Computed values

Within DFT (r2SCAN), SrNb4O6 (P4/mmm) is found to have an average volume per atom of 13 Å³ per atom. Within DFT (r2SCAN), BaSc2Sb2O (P4/mmm) is found to have a Drude plasma frequency in the a direction of 1.4 eV and an ωp (E ∥ c) of 2.4 eV.